First-principles data

formula  space group  case  method  ionization energy [eV]
GaBAs2  R3m  (11-20) surface, 11.2 Å film  HSE06@PBE  5.03
SiSe$_2$  -  2D sheet  DFT-PBEsol  5.98